Simulation summary

transition-state theory on HSE06-D3(BJ)//r2SCAN+rVV10 gives the reaction O-H* + MoO2Cl2 → O-MoO2Cl* + HCl at a full inhibitor layer of bis(dimethylamino)dimethylsilane (bound by SiMe2(NMe2)2 + H* → SiC4H12N* + C2H7N; 0.7 per nm²) on methylated a-SiO<sub>2</sub> slab modeling SiOCH, bearing 2.8 Si-CH<sub>3</sub> groups and 1.4 OH groups per nm² (at a gas pressure of 10 Pa, in a 1.45 nm² simulation cell) (remark: not checked against measurements; one patch of a glass that a learned potential made; the slab may have a lower form; with estimated vibrations) an Arrhenius activation energy referenced to the adsorbed state at 400 °C of 1.06 eV, a decadic logarithm of the rate coefficient in s⁻¹ for reaction out of the adsorbed state at 400 °C of 4.6, a base-10 logarithm of the reverse rate coefficient in s⁻¹ at 400 °C of 8.0, a k<sub>B</sub> T² d ln k<sub>des</sub>/dT for the gaseous product at 400 °C of 0.28 eV, a 400 °C desorption rate constant of the gaseous product, as log10(k/s⁻¹) of 12.8 and a log10 of the probability of reaction per gas-surface collision at 400 °C of -7.9. transition-state theory on optB88-vdW//r2SCAN+rVV10 gives the reaction N-H* + Hf(NMe2)4 → N-Hf(NMe2)3* + HNMe2 (Hf(NMe2)4 = tetrakis(dimethylamido)hafnium) at a full inhibitor layer of trichloro(propyl)silane (bound by Si(nPr)Cl3 + H* → SiC3H7Cl2* + HCl; 2.6 per nm²) on amorphous Si3N4 with 4.3 NH2 and 4.3 NH per nm² (1.16 nm² cell, gas at 10 Pa) (remark: not checked against measurements; an unconfirmed saddle; its edge-sharing tetrahedra may be unusually reactive; one patch of a glass that a learned potential made; the slab has a lower form; with estimated vibrations) an Arrhenius activation energy referenced to the adsorbed state at 250 °C of 2.49 eV, a decadic logarithm of the rate coefficient in s⁻¹ for reaction out of the adsorbed state at 250 °C of -15.4, a base-10 logarithm of the reverse rate coefficient in s⁻¹ at 250 °C of 8.5 and a log10 of the probability of reaction per gas-surface collision at 250 °C of -25.1.